First-principles data

Formula & Symmetry & Case & Theory & Result \\
\hline
VFeTlF₆ & Imma & - & DFT (r2SCAN) & largest spin moment on one atom 3.760 μB \\
manganese(II) chromite (MnCr₂O₄) & F4̄3m & -2% biaxial strain in the (001) plane & DFT (r2SCAN) & largest spin moment on one atom 3.914 μB \\
In₂MoRbF₆ & Fm3̄m & - & rev-vdW-DF2 & largest spin moment on one atom 2.560 μB \\
TiMo2ReS8 & P3m1 & +3% biaxial strain in the (0001) plane & PBE+D3(BJ) & largest spin moment on one atom 0.091 μB; energy relative to the unstrained cell 20.93 meV/atom; mean in-plane stress, positive in tension 6.228 GPa \\
PbRu2ZrO6 & P4/mmm & - & DFT (LDA) & largest spin moment on one atom 0.002 μB \\
Li2MnFeO4 & C2/c & - & PBE+U & largest spin moment on one atom 4.260 μB \\
Li3Ni3TeO8 & R-3m & - & PBE+U & largest spin moment on one atom 1.680 μB \\
VHfO₄ & P4̄m2 & - & RPBE & largest spin moment on one atom 1.065 μB \\